Computed values

- SrAu₆Si(10-10) surface (R-3m), 9.7 Å film: vdW-DF E_vac − EF 4.14 eV
- Zr3NbTe8 (R-3m), sheet, 2 layers: rVV10 (remark: doubtful) E_vac − EF 4.91 eV
- Ru₃Pt₂Ni(010) surface (Cm), 6.8 Å film: HSE03 (remark: doubtful) E_vac − EF 4.59 eV
- Cd₂HgO₃(10-10) surface (R-3m), 3.9 Å film: LDA E_vac − EF 5.38 eV